According to r²SCAN with spin–orbit coupling, holes in the valence band of Y₂Hf₂O₇ pyrochlore has a Seebeck coefficient at 300 K (doping 1e+18 per cm³) of 595 μV/K, a Seebeck coefficient at 300 K (doping 1e+19 per cm³) of 399 μV/K, a Seebeck coefficient at 300 K (doping 1e+20 per cm³) of 221 μV/K and a Seebeck coefficient at 300 K (doping 1e+21 per cm³) of 123 μV/K.
At the r²SCAN with spin–orbit coupling level, conduction-band electrons in GaSiTe [R-3m] (remark: The undoped crystal's own electrons and holes change the coefficient by 10 μV/K or more up to 10¹⁸ per cm³ at 900 K, and the second set's often at heavier doping and lower temperature too. Those values hang on the gap, and on giving electrons and holes the same relaxation time. r2SCAN usually makes a gap too narrow. HSE06 gives these bands a gap of 1.08 eV) shows a highest power factor over relaxation time (with a coefficient of at least 100 microvolt per K, 300 K) of 13 ×10¹⁰ W/(m K² s) and a highest power factor over relaxation time (with a coefficient of at least 100 microvolt per K, 600 K) of 44 ×10¹⁰ W/(m K² s).
According to r²SCAN, Rb₂HgO₂ [I4/mmm] has a hole Frohlich coupling of 7.46 and a mean longitudinal polar phonon of 27 meV.
At the r²SCAN and r²SCAN+rVV10 level, Ba₄BiPO [I4mm] shows a refractive indices for light polarised (across c) of 2.862 and a refractive indices for light polarised (along c) of 2.774.
According to r²SCAN, the inner-shell 2p electrons of Al atoms in Sc₃AlO₆ [R-3] (reference: aluminium, in space group 225) has a binding energy from the valence band top of 71.40 eV, a binding energy shift of -1.30 eV, an initial state part of the shift of -3.43 eV and a screening part of the shift of 2.13 eV.
According to r²SCAN+U and HSE06, TiV₇O₁₂ [P1] has a largest shear thickness coupling k2 of 4.9 %, a largest clamped film e31f of 1.31 C/m² and a largest harvesting figure of 6.3 GPa.
At the r²SCAN level, Y₃RuO₆ [R-3] (at 300 K) shows a lattice thermal conductivity (a) of 8.4 W/(m K), a lattice thermal conductivity (b) of 8.4 W/(m K) and a lattice thermal conductivity (c) of 6.2 W/(m K).
At the r²SCAN level, BaSrAl₄O₈ [Imm2] (remark: signs depend on the cell's orientation) shows an electrons' part of the Pockels coefficient (r42) of -0.29 pm/V, an electrons' part of the Pockels coefficient (r51) of -0.22 pm/V, an electrons' part of the Pockels coefficient (r13) of -0.22 pm/V, an electrons' part of the Pockels coefficient (r23) of -0.28 pm/V and an electrons' part of the Pockels coefficient (r33) of 0.35 pm/V.
According to r²SCAN+rVV10, CdAlSbTe [R3m] has a highest mode slope of 8.5 cm-1/GPa, a highest mode Gruneisen parameter of 1.38, a least Gruneisen parameter of modes from 50 cm-1 of 1.06 and a bulk modulus of 49 GPa.
At the r²SCAN level, KNaNbOF₅ [Pna2₁] (at 300 K) shows a cubic forces at classical thermal displacements percent of harmonic of 20, a four phonon percent of heat carrying phonons scattering of 17 and a tunnelling percent of conductivity of 44.
At the r²SCAN level, CaNbSbO₆ [P-31c] shows a rms displacement along one axis at 298 K (Ca) of 0.091 Å, a rms displacement along one axis at 298 K (Nb) of 0.083 Å, a rms displacement along one axis at 298 K (Sb) of 0.072 Å and a rms displacement along one axis at 298 K (O) of 0.089 Å.
At the r²SCAN level, NaInSi₂O₆ clinopyroxene shows a mean phonon frequency (Na) of 180 cm-1, a mean phonon frequency (In) of 182 cm-1, a mean phonon frequency (Si) of 588 cm-1 and a mean phonon frequency (O) of 506 cm-1.